First-principles data

* bare W(110), reaction HfCl4 → HfCl3* + Cl* at a full inhibitor layer of (tert-butyl)(dimethylamino)dimethylsilane (bound by SiMe2(tBu)(NMe2) → SiC8H20N* + ½ H2; 2.0 per nm²), less one molecule per cell,, 1.48 nm² cell: r2SCAN+rVV10 r‡(Hf–Cl) for the reacting atoms 3.15 Å, r‡(Cl–W) for the reacting atoms 3.22 Å
* clean Cu(111), reaction HfCl4 → HfCl3* + Cl* at a full inhibitor layer of CF3C2H4SH (bound by CF3C2H4SH → C3H4SF3* + ½ H2; 6.1 per nm²), 1.48 nm² cell: r2SCAN+rVV10 (remark: a surface atom is drawn up, over an unknown barrier; an unconfirmed saddle) r‡(Hf–Cl) for the reacting atoms 3.27 Å, r‡(Cl–Cu) for the reacting atoms 2.35 Å